## ScInS2 [R3m]
r²SCAN results
strongest Raman line: 285 cm-1
strongest Raman line percent of area: 44
strongest Raman line efficiency: 2000 ×10⁻⁹ per cm per sr
total Raman efficiency: 4500 ×10⁻⁹ per cm per sr
mean electronic permittivity: 10.03

## tavorite vanadium fluorophosphate
r²SCAN+U results
highest phonon frequency: 1176 cm-1
mean phonon frequency: 479 cm-1
Debye temperature of the mean phonon frequency: 918 K
widest phonon gap: 242 cm-1
zero point energy: 89.0 meV/atom
isochoric specific heat at 298 K: 0.701 J/(g K)

## CsLaZnTe3 [Cmcm]
r²SCAN+rVV10 results
mean phonon frequency (Cs): 54 cm-1
mean phonon frequency (La): 102 cm-1
mean phonon frequency (Zn): 119 cm-1
mean phonon frequency (Te): 94 cm-1

## BaCa2As2 [P-3m1], electrons in the conduction band
HSE06+SOC results
Seebeck coefficient at 300 K (doping 1e+18 per cm³): -526 μV/K
Seebeck coefficient at 300 K (doping 1e+19 per cm³): -330 μV/K
Seebeck coefficient at 300 K (doping 1e+20 per cm³): -148 μV/K
Seebeck coefficient at 300 K (doping 1e+21 per cm³): -39 μV/K

## Cu2BeSiTe4 [I-42m]
r²SCAN+rVV10 results
remark: without LO-TO splitting
highest zone-center phonon frequency: 468 cm⁻¹

## ZrTe4 [P4/mcc]
r²SCAN results
superconducting temperature at other mu star (0.10): 0.00 K
superconducting temperature at other mu star (0.16): 0.00 K

## LiLa2SbO6 [P2_1/c], temp. 300 K
r²SCAN results
lattice thermal conductivity within one 100 nm grain (a): 2.2 W/(m K)
lattice thermal conductivity within one 100 nm grain (b): 1.6 W/(m K)
lattice thermal conductivity within one 100 nm grain (c): 2.1 W/(m K)

## NdAuGe [P6_3mc]
r²SCAN+SOC results
remark: The undoped crystal's own electrons and holes change the coefficient by 10 μV/K or more up to 10²⁰ per cm³ at 300 K, up to 10²¹ at 600 K and up to 10²¹ at 900 K, and the second set's often at heavier doping and lower temperature too. Those values, of which some even have their sign reversed, hang on the overlap, and on giving electrons and holes the same relaxation time. r2SCAN can close a real gap
undoped carriers of each sign (300 K): 7.1e+20 per cm³
undoped carriers of each sign (600 K): 7.6e+20 per cm³
undoped carriers of each sign (900 K): 8.6e+20 per cm³

## CaZnSn [P6_3/mmc]
r²SCAN+SOC results
remark: The undoped crystal's own electrons and holes change the coefficient by 10 μV/K or more up to 10²⁰ per cm³ at 300 K, up to 10²⁰ at 600 K and up to 10²⁰ at 900 K, and the second set's often at heavier doping and lower temperature too. Those values, of which some even have their sign reversed, hang on the overlap, and on giving electrons and holes the same relaxation time. r2SCAN can close a real gap. HSE06 gives these bands no gap
undoped conductivity over relaxation time (a, 300 K): 64 ×10¹⁸ per Ω m s
undoped conductivity over relaxation time (a, 600 K): 65 ×10¹⁸ per Ω m s
undoped conductivity over relaxation time (a, 900 K): 69 ×10¹⁸ per Ω m s
undoped conductivity over relaxation time (c, 300 K): 12 ×10¹⁸ per Ω m s
undoped conductivity over relaxation time (c, 600 K): 16 ×10¹⁸ per Ω m s
undoped conductivity over relaxation time (c, 900 K): 23 ×10¹⁸ per Ω m s

## Ta2Rh2GaSb [I-42d]
r²SCAN results
remark: without LO-TO splitting
highest zone-center phonon frequency: 244 cm⁻¹

## SrZrO3 [Cmcm], holes
r²SCAN+SOC results
Seebeck coefficient at 300 K (doping 1e+18 per cm³): 693 μV/K
Seebeck coefficient at 300 K (doping 1e+19 per cm³): 495 μV/K
Seebeck coefficient at 300 K (doping 1e+20 per cm³): 301 μV/K
Seebeck coefficient at 300 K (doping 1e+21 per cm³): 142 μV/K

## CuZn2GaTe4 [I-42m]
HSE06+SOC results
undoped Seebeck coefficient (900 K): -174 μV/K

## BaAl2Si2 [I4/mmm], holes
r²SCAN+SOC results
remark: The undoped crystal's own electrons and holes change the coefficient by 10 μV/K or more up to 10²¹ per cm³ at 300 K, up to 10²¹ at 600 K and up to 10²¹ at 900 K, and the second set's often at heavier doping and lower temperature too. Those values hang on the overlap, and on giving electrons and holes the same relaxation time. r2SCAN can close a real gap. HSE06 gives these bands no gap
highest power factor over relaxation time (300 K): 0.12 ×10¹⁰ W/(m K² s)
highest power factor over relaxation time (600 K): 0.11 ×10¹⁰ W/(m K² s)
highest power factor over relaxation time (900 K): 0.74 ×10¹⁰ W/(m K² s)

## CuCrTeO6 [P4_2nm]
r²SCAN results
rms displacement at 298 K (O, c): 0.065 Å
rms displacement at 298 K (O, perpendicular to c): 0.086 Å

## matlockite-type barium fluorochloride [P4/nmm], temp. 300 K
r²SCAN results
median free path (heat carriers): 14 nm
median speed (heat carriers): 1.9 km/s
median lifetime (heat carriers): 7.3 ps

## shandite-type Pd3Tl2S2
r²SCAN results
plasma energy: 2.9 eV
root mean square Fermi speed: 0.37 ×10⁶ m/s
states of both spins at Fermi level: 0.46 per eV per atom
electron phonon coupling lambda: 0.44
transport electron phonon coupling: 0.48
phonon energy below which half of the transport coupling lies: 8.3 meV

## CuFeP2O7 [P1]
PBEsol+U results
remark: signs depend on the cell's orientation
piezoelectric stress coefficient (e14): 0.29 C/m²
piezoelectric stress coefficient (e16): -0.35 C/m²
piezoelectric stress coefficient (e21): 0.06 C/m²
piezoelectric stress coefficient (e22): -0.15 C/m²
piezoelectric stress coefficient (e23): -0.12 C/m²
piezoelectric stress coefficient (e25): -0.26 C/m²

## AgMg3(CO3)4 [C2], temp. 300 K
r²SCAN results
median free path (heat carriers): 17 nm
median speed (heat carriers): 3.1 km/s
median lifetime (heat carriers): 5.5 ps

## CaGa2P2 [P6_3/mmc]
r²SCAN results
mean longitudinal polar phonon: 41 meV

## K4ZnAs2 [R-3m], at 300 K
r²SCAN+rVV10 results
frequency below which heat is carried in 100 nm grains (50%): 39 cm-1
frequency below which heat is carried in 100 nm grains (90%): 86 cm-1

## rock-salt PbTe [Fm-3m]
r²SCAN+SOC results
remark: The undoped crystal's own electrons and holes change the coefficient by 10 μV/K or more up to 10¹⁸ per cm³ at 300 K, up to 10¹⁹ at 600 K and up to 10²⁰ at 900 K, and the second set's often at heavier doping and lower temperature too. Those values hang on the gap, and on giving electrons and holes the same relaxation time. r2SCAN usually makes a gap too narrow. HSE06 gives these bands a gap of 0.19 eV
undoped Seebeck coefficient (300 K): -29 μV/K
undoped Seebeck coefficient (600 K): -17 μV/K
undoped Seebeck coefficient (900 K): -1 μV/K

## SmZrF7 [P2_1]
r²SCAN results
rms displacement along one axis at 0 K (Sm): 0.032 Å
rms displacement along one axis at 0 K (Zr): 0.035 Å
rms displacement along one axis at 0 K (F): 0.072 Å

## NbSeO5 [P1]
r²SCAN and r²SCAN+rVV10 results
remark: signs depend on the cell's orientation
ions' part of the Pockels coefficient (r33): 13.1 pm/V
ions' part of the Pockels coefficient (r53): 11.3 pm/V
ions' part of the Pockels coefficient (r43): 8.44 pm/V
ions' part of the Pockels coefficient (r22): 7.89 pm/V
ions' part of the Pockels coefficient (r32): 7.49 pm/V
ions' part of the Pockels coefficient (r31): 7.10 pm/V

## BaMn2P2 [I4/mmm]
r²SCAN results
remark: without LO-TO splitting
highest zone-center phonon frequency: 310 cm⁻¹

## V3Ga2N [P4132]
r²SCAN results
remark: without LO-TO splitting
highest zone-center phonon frequency: 609 cm⁻¹

## ordered Ge0.125Si0.875 [P-43m]
r²SCAN results
mean static permittivity: 12.0
mean polar phonon: 30 meV
mean phonon: 39 meV

## C5H11CoNO7S [P2_1]
r²SCAN+rVV10 and HSE06 results
electronic permittivity: 2.60
ionic permittivity: 1.64
refractive index: 1.61
birefringence: 0.053
reflectance below the gap: 0.055
electronic polarisability: 19.3 Å³ per formula unit

## cotunnite-type PbBr2 [Pnma], holes
r²SCAN+SOC results
Seebeck coefficient at 300 K (doping 1e+18 per cm³): 763 μV/K
Seebeck coefficient at 300 K (doping 1e+19 per cm³): 565 μV/K
Seebeck coefficient at 300 K (doping 1e+20 per cm³): 367 μV/K
Seebeck coefficient at 300 K (doping 1e+21 per cm³): 168 μV/K

## GeAsP [C2], temp. 300 K
r²SCAN+rVV10 results
lattice thermal conductivity within one 100 nm grain (a): 2.1 W/(m K)
lattice thermal conductivity within one 100 nm grain (b): 7.6 W/(m K)
lattice thermal conductivity within one 100 nm grain (c): 7.2 W/(m K)

## FeCrIrO6 [P-31c], temp. 600 K
r²SCAN+U results
frequency below which heat is carried in 100 nm grains (50%): 83 cm-1
frequency below which heat is carried in 100 nm grains (90%): 225 cm-1

## ThAgPO [P4/nmm], temp. 300 K
r²SCAN results
remark: These force constants put the top of the spectrum at 499 cm⁻¹, where frozen waves give 563, so the fit is doubtful
median free path (heat carriers): 11 nm
median speed (heat carriers): 2.2 km/s
median lifetime (heat carriers): 6.3 ps

## MgSn(SO4)2 [C2/m], hole carriers
HSE06+SOC results
Seebeck coefficient at 900 K (doping 1e+18 per cm³): 774 μV/K
Seebeck coefficient at 900 K (doping 1e+19 per cm³): 575 μV/K
Seebeck coefficient at 900 K (doping 1e+20 per cm³): 377 μV/K
Seebeck coefficient at 900 K (doping 1e+21 per cm³): 181 μV/K